DFT results

* tetragonal Sr2PtNi3Sb4 in P-4m2, v_{Sb}^× (site 1 of 3), 30-site supercell: DFT (r2SCAN) mean outward shift of the defect site's first shell of neighbours 0.152 Å, largest shift of a host atom 0.169 Å
* monoclinic stannous chloride in C2/m, v_{Cl}^× (site 2 of 3), 27-site supercell: r²SCAN+rVV10 mean outward shift of the defect site's first shell of neighbours -0.358 Å, largest shift of a host atom 1.302 Å
* tetragonal ordered CsCl0.75Br0.25 in I4/mmm, v_{Cs}^× (next to 2 Br and 4 Cl), 32-site supercell: DFT (PBEsol) mean outward shift of the defect site's first shell of neighbours 0.180 Å, largest shift of a host atom 0.331 Å
* AgIn3 in Pm-3m, neutral In vacancy (10-fold site), 24-atom cell: DFT (r2SCAN) mean outward shift of the defect site's first shell of neighbours -0.324 Å, largest shift of a host atom 2.643 Å
* tetragonal USn3 in P4/mmm, v_{Sn}^× (site 1 of 2), 32-site supercell: DFT (PBEsol) mean outward shift of the defect site's first shell of neighbours -0.055 Å, largest shift of a host atom 0.127 Å
* trigonal Mn3Se4Te2 in P3m1, v_{Se}^× (site 1 of 4), 36-site supercell: rVV10 mean outward shift of the defect site's first shell of neighbours 0.188 Å, largest shift of a host atom 0.338 Å
* orthorhombic TaRuP in Pnma, P_{Ru}^×, 24-site supercell: DFT (r2SCAN) mean outward shift of the defect site's first shell of neighbours 0.185 Å, largest shift of a host atom 0.265 Å
* orthorhombic ZrTiW2Si8 in C222, v_{W}^×, 24-site supercell: DFT (r2SCAN) mean outward shift of the defect site's first shell of neighbours -0.022 Å, largest shift of a host atom 0.220 Å
* Cd6Zn2SSe7 in P3m1, neutral S-on-Se antisite (site 1 of 7), 48-atom cell: hybrid DFT (HSE06) mean outward shift of the defect site's first shell of neighbours -0.089 Å, largest shift of a host atom 0.093 Å
* rhombohedral Ag3CuCo2Sn2 in R-3m, v_{Sn}^×, 32-site supercell: DFT (PBEsol) mean outward shift of the defect site's first shell of neighbours -0.082 Å, largest shift of a host atom 0.407 Å
* trigonal ZrNi6Ge6 in P-31m, Zr_{Ge}^× (site 1 of 3), 39-site supercell: DFT (PBEsol) mean outward shift of the defect site's first shell of neighbours 0.110 Å, largest shift of a host atom 0.135 Å
* tetragonal LaAgCuGe2 in I-4m2, Ag_{Cu}^×, 25-site supercell: DFT (r2SCAN) mean outward shift of the defect site's first shell of neighbours 0.112 Å, largest shift of a host atom 0.113 Å
* trigonal TaSn2SSe5 in P3m1, S_{Se}^× (site 5 of 5), 36-site supercell: r²SCAN+D3(BJ) mean outward shift of the defect site's first shell of neighbours -0.059 Å, largest shift of a host atom 0.064 Å
* monoclinic Hg2InAlCl4 in Cm, v_{In}^×, 32-site supercell: DFT (r2SCAN) mean outward shift of the defect site's first shell of neighbours 0.051 Å, largest shift of a host atom 0.230 Å
* orthorhombic ordered Cu2Te0.5Se2.5 in Pmmn, v_{Se}^× (next to 4 Cu), 40-site supercell: DFT (r2SCAN) mean outward shift of the defect site's first shell of neighbours 0.253 Å, largest shift of a host atom 0.650 Å
* TaNb2N3 in P-3m1, neutral N vacancy (site 2 of 4), 48-atom cell: DFT (r2SCAN) mean outward shift of the defect site's first shell of neighbours -0.020 Å, largest shift of a host atom 0.039 Å
* monoclinic Zr4N5 in C2/m, v_{Zr}^× (site 1 of 2), 27-site supercell: DFT (r2SCAN) mean outward shift of the defect site's first shell of neighbours 0.176 Å, largest shift of a host atom 0.277 Å
* monoclinic Ga3Al5N7As in Cm, v_{Ga}^× (site 1 of 3), 32-site supercell: DFT (r2SCAN) mean outward shift of the defect site's first shell of neighbours -0.163 Å, largest shift of a host atom 1.398 Å
* trigonal Zr2Sn3S5Se5 in P3m1, v_{Zr}^× (next to 3 S and 3 Se), 45-site supercell: r²SCAN+D3(BJ) mean outward shift of the defect site's first shell of neighbours -0.230 Å, largest shift of a host atom 0.999 Å
* Hf2ZrSn2Se10 in P-3m1, neutral Se-on-Sn antisite, 45-atom cell: r²SCAN+D3(BJ) mean outward shift of the defect site's first shell of neighbours -0.032 Å, largest shift of a host atom 0.035 Å
* HfTi3P2 in I4mm, neutral P vacancy (next to 1 Hf and 8 Ti), 30-atom cell: DFT (r2SCAN) mean outward shift of the defect site's first shell of neighbours 0.046 Å, largest shift of a host atom 0.133 Å
* Cs2NiP2S6 in P21/c, neutral P-on-Ni antisite, 44-atom cell: hybrid DFT (HSE06) mean outward shift of the defect site's first shell of neighbours 0.075 Å, largest shift of a host atom 0.845 Å
* tetragonal MnRh5Cu2 in I4/mmm, v_{Mn}^×, 32-site supercell: DFT (r2SCAN) mean outward shift of the defect site's first shell of neighbours -0.043 Å, largest shift of a host atom 0.048 Å
* Sc6InAlN8 in Cm, neutral Sc vacancy (site 4 of 6), 32-atom cell: DFT (r2SCAN) mean outward shift of the defect site's first shell of neighbours 0.148 Å, largest shift of a host atom 0.183 Å
* HfZrSnN in P-6m2, neutral N vacancy, 32-atom cell: DFT (r2SCAN) mean outward shift of the defect site's first shell of neighbours 0.005 Å, largest shift of a host atom 0.027 Å
* Ni6In2N in P4/mmm, neutral Ni vacancy (13-fold site), 36-atom cell: DFT (r2SCAN) mean outward shift of the defect site's first shell of neighbours 0.092 Å, largest shift of a host atom 0.113 Å
* trigonal Ag4CuIn3 in P3m1, v_{Ag}^× (site 3 of 4), 32-site supercell: DFT (r2SCAN) mean outward shift of the defect site's first shell of neighbours -0.038 Å
* tetragonal MoFeIr6 in P4/mmm, v_{Mo}^×, 32-site supercell: DFT (r2SCAN) (remark: not the ground state) mean outward shift of the defect site's first shell of neighbours -0.010 Å, largest shift of a host atom 0.040 Å
* monoclinic HfGeSiN4 in Cm, Ge_{Si}^× (3-fold site), 28-site supercell: DFT (r2SCAN) mean outward shift of the defect site's first shell of neighbours 0.100 Å, largest shift of a host atom 0.147 Å
* rhombohedral Mg2Zn3Al in R-3m, Al_{Zn}^×, 24-site supercell: DFT (r2SCAN) mean outward shift of the defect site's first shell of neighbours 0.022 Å, largest shift of a host atom 0.035 Å
* tetragonal Fe4Pt3Ni5 in P4/mmm, v_{Pt}^× (next to 8 Fe and 4 Ni), 48-site supercell: DFT (r2SCAN) mean outward shift of the defect site's first shell of neighbours -0.046 Å, largest shift of a host atom 0.084 Å
* tetragonal TiIrCuAl6 in P4mm, Ti_{Ir}^×, 36-site supercell: DFT (r2SCAN) mean outward shift of the defect site's first shell of neighbours 0.019 Å, largest shift of a host atom 0.085 Å